zinc-blende aluminum arsenide (#216), B(As) defect, q = -2, defect density 1×10²⁰ cm⁻³, without phonon-carrier scattering / HSE06 (partly with r2SCAN force constants) + T-matrix and Boltzmann transport (remark: the same calculation in r2SCAN missed its lab check on dopants that give free carriers; the defect's scattering is probably a little low) / reduction of the lattice thermal conductivity at 300 K: 49 % / added thermal resistivity at 300 K: 9.5 m K/kW
B-doped layered hexagonal GaN (16.7% of cation sites, layers held flat), epitaxially strained to the (0001) plane of the wurtzite phase at +3% biaxial strain, single Ga40B8N48 SQS / LDA (remark: not checked against measurements) / lattice constant a: 3.140 Å / lattice constant c: 4.972 Å
GaN (P63mc) with Ge on 1.39% of the Ga sites (6.1×10²⁰ cm⁻³), periodic array of neutral dopants, at the undoped r2SCAN lattice, no spin-orbit coupling / TASK on r2SCAN geometries (remark: not checked against measurements) / dopant scattering potential for electrons (rms matrix element times cell volume, between states 0.40 Å⁻¹ apart and 0.65 eV from the band edge): 120 eV Å³
wurtzite Al0.75Sc0.25N alloyed with Be at 8.33% of the metal sites and O at 8.33% of the non-metal sites, σ = 0, monodomain, single SQS configuration, Al32Sc12Be4N44O4 / r²SCAN (remark: the same calculation in r2SCAN+rVV10 missed its lab check) / piezoelectric constant d33: 14.8 pm/V / piezoelectric constant d31: -5.3 pm/V / piezoelectric constant d15: -2.1 pm/V / piezoelectric constant d33,f of a clamped film (along c): 9.60 pm/V
Si-terminated NiSi2(111) with one Ni atom 0.7 Å below the surface replaced by Ta / RPBE on rescaled rev-vdW-DF2 geometries (remark: the same calculation in rev-vdW-DF2 missed its lab check on pure metals) / substitution energy (Ta taken from solid Ta, Ni returned to ferromagnetic solid Ni): 1.72 eV
binding of the C2H3O2⁻ anion to [Ce(C2H3O2)(H2O)7]²⁺ yielding [Ce(C2H3O2)2(H2O)6]⁺ + H2O in water, ligand, in any protonation state: acetate / ωB97M-V/SMD//B3LYP-D4 with 12 explicit outer waters (remark: this method missed its lab check; the method's mean absolute error on like measurements is 1.8 log units) / log10 of the binding constant at 25 °C: 3.2 / standard Gibbs energy of reaction at 25 °C: -18.4 kJ/mol
β-Si3N4(0001) functionalized with NH2 at 6.0/nm² and NH at 6.0/nm², gain peak (mostly the antisymmetric N-C stretch of CH3 bonded to N) in the infrared difference spectrum (after less before, reacting groups only, field normal to the surface, 20 cm-1 line width) of the step N-H* + HfCp(NMe2)3 → N-Hf(C5H5)(NMe2)2* + HNMe2, simulation cell of 1.5 nm² / r2SCAN+rVV10 (remark: such values missed their lab check in r2SCAN+rVV10; the product may have lower forms) / harmonic wavenumber: 1162 cm-1
two-dimensional MoS2 monolayer, one impact of a neutral 15 eV Ar atom, incident along the normal, aimed at a point 0.1 Å from the highest atom, which is S, on a line that passes 0.10 Å from S at the top and 1.73 Å from Mo 1.6 Å below the top, slab at 0 K / r2SCAN molecular dynamics (remark: not checked against measurements; one trajectory, not a mean) / kinetic energy of the reflected Ar: 1.18 eV / share of its energy that the reflected Ar keeps: 7.9 % / exit angle of the reflected Ar (from the normal): 8 degrees / scattering angle of the reflected Ar (from its incident direction): 172 degrees
free-standing (110) film of 11 cation layers cut from zinc blende (F-43m) GaN, 4.5 x 4.5 x 4.5 Å reference cell for hkl, uncovered surfaces / r2SCAN+rVV10 (remark: not checked against measurements) / mean bond length in cation layer 1 (counted from the surface, mean of both faces): 1.868 Å / mean bond length in cation layer 2 (counted from the surface, mean of both faces): 1.949 Å / mean bond length in cation layer 3 (counted from the surface, mean of both faces): 1.954 Å / mean bond length in cation layer 4 (counted from the surface, mean of both faces): 1.948 Å / mean bond length in cation layer 5 (counted from the surface, mean of both faces): 1.948 Å / mean bond length in cation layer 6 (counted from the surface, mean of both faces): 1.948 Å
wurtzite AlN with Mg on 8.33% of the cation sites and Hf on 8.33% of the cation sites, (0001) film at +2% biaxial strain, one quasi-random Al40Mg4Hf4N48 cell, single domain / r2SCAN+rVV10 (remark: this method missed its lab check) / piezoelectric constant d33,f of a clamped film (along its normal): 9.91 pm/V
polar orthorhombic HfO2 (space group Pca2_1) with 6.25% of the cations replaced by Ca and 6.25% by Mo, stress-free, Hf28Ca2Mo2O64 SQS supercell, one configuration / r²SCAN / mean static permittivity (at fixed strain): 24.5 / static permittivity along the long axis a (at fixed strain): 20.8 / static permittivity along b (at fixed strain): 26.7 / static permittivity along the polar axis c (at fixed strain): 26.0
β-Ga2O3:In (C2/m) with [In] = 1.6×10²¹ cm⁻³ (4.17% of the Ga sites), neutral dopants periodically arranged on Cs sites with 6-fold oxygen coordination, undoped lattice constants from r2SCAN, SOC omitted / HSE06 on r2SCAN geometries (remark: this method missed its lab check) / calculated change in the band gap on doping (between the host-like band edges): 0.024 eV
a-In–Ga–Zn–O with cation ratio In:Ga:Zn = 10:1:1, O atom (bonded to 4 In at 2.15 to 2.33 Å), quenched sample no. 4, free of defects / r²SCAN (remark: such values missed their lab check; a learned potential made the glass) / quadrupole coupling C_Q of ¹⁷O: -2.19 MHz / field-gradient asymmetry η: 0.23
clean (001) surface of C54-type TiSi2, MoO2Cl2 adsorbed on a full inhibitor layer of trimethoxy(propyl)silane (bound by Si(nPr)(OMe)3 → SiC5H13O2* + CH3O*; 1.3 per nm²), less one molecule per cell,, surface cell area 1.57 nm², p = 10 Pa / transition-state theory on r2SCAN+rVV10 (remark: not checked against measurements; the slab has a lower form; with estimated vibrations) / log10 of the equilibrium fractional coverage by the intact molecule, ignoring reactions (400 °C): 0.0
near-interfacial H_i defect in the Al2O3-on-4H-SiC(0001) structure, 2.5 Å into the 4H-SiC from interface 1, the Si face, (0001), of 4H-SiC against Al2O3, bonded to 1 C + 1 Si at charge +1, bonded to 3 Si at charge -1 / HSE06 (remark: one site in one model) / net spin moment (charge state 0): 1 μB / intrinsic atomic orbital (IAO) charge of the H atom (charge state 0): 0.01 e / largest Hirshfeld spin of one atom, on H (charge state 0): 0.27 μB
single Cu adatom on Pd-substituted Mo(110) (Pd in 1/4 of the top layer) / PBEsol (remark: the same calculation in r2SCAN+rVV10 missed its lab check on metal adatoms; the added element's arrangement is assumed) / adsorption energy from the free atom (negative if bound): -3.714 eV